{"formula": "P-62m TaN(10-10) on F-43m InSb(110)", "xc": "r²SCAN+rVV10 with HSE06 band edges", "remark": "this method failed a lab check: a barrier's change between two metals on one substrate", "n-type SBH [eV]": -0.14, "p-type SBH [eV]": 0.20}
{"formula": "monoclinic NbSb₂(001)/orthorhombic Bi₂SiO₅(100)", "xc": "r²SCAN+rVV10 with HSE06 band edges", "remark": "this method failed a lab check: a barrier's change between two metals on one substrate", "n-type SBH [eV]": 0.85}
{"formula": "monoclinic Cu₆Sn₅(001)/cubic Bi₂Sn₂O₇(110)", "xc": "r²SCAN+rVV10 with HSE06 band edges", "remark": "this method failed a lab check: a barrier's change between two metals on one substrate", "n-type SBH [eV]": 0.33}
{"formula": "monolayer BiOCl on Re(0001)", "xc": "r²SCAN+rVV10 with HSE06 band edges", "remark": "this method failed a lab check: a barrier's change between two contacts, against spectra", "n-type SBH [eV]": -0.415}